First-principles data

We ran r²SCAN on monoclinic LaAsP$_4$ (P2$_1$/m, no. 11) and found that its mean phonon frequency is 239 cm-1, its Debye temperature of the mean phonon frequency is 458 K, its widest phonon gap is 64 cm-1, its zero point energy is 44.4 meV/atom and its isochoric specific heat at 298 K is 0.387 J/(g K).